Calculated properties

Within transition-state theory on rev-vdW-DF2//r2SCAN+rVV10 (no better than guessing on published processes), the initial uptake of tricarbonyl(trimethylenemethane)ruthenium after the inhibitor butylphosphonic acid (100 Pa; a full layer wherever it stays) on bare C54-TiSi2(001) vs. a-SiO2 (4.1 OH/nm²) (precursor at 10 Pa) (remark: this method missed its lab check on sticking probabilities; first steps on ideal surfaces, not a film's selectivity; one patch of a glass that a learned potential made; the reference surface relaxed to a lower form; the slab has a lower form; this approach missed its lab check on selectivity; uptake on SiO2 may be too high; uptake on TiSi2(001) may be too low) is found to have a log10 of the uptake rate on TiSi2(001) over that on SiO2 (150 °C) of -3.7 and a log10 of the uptake rate on TiSi2(001) over that on SiO2 (250 °C) of -3.1.